When ZnCdSb4 (Pc) is calculated with r²SCAN+rVV10 (remark: doubtful: it includes the strain energy of another functional's geometry), the mixing enthalpy with respect to Pna21 ZnSb₂ and Pna21 CdSb₂ is 6.664 meV atom⁻¹.